Calculated properties

1. LaCoH₆ (R3̄m, no. 166), -0.5% biaxial strain in the (0001) plane: r2SCAN lowest zone-center optical phonon frequency (negative if imaginary) 101.0 cm^-1, average high-frequency dielectric constant 6.506, long-wavelength refractive index n_∞ averaged over polarisation directions 2.551, refractive index difference n_e − n_o 0.053
2. MgLaAu₂Zn₂ (P3̄m1, no. 164): PBEsol single-crystal elastic constant C33 106.6 GPa, single-crystal elastic constant C44 6.37 GPa, intraband plasma frequency ω_p (isotropic average) 4.705 eV, bare in-plane plasma frequency ω_p,ab 4.999 eV, c-axis Drude plasma frequency 4.053 eV, mean ρ_0 × λ over crystal directions 13.18 10⁻¹⁶ Ω m²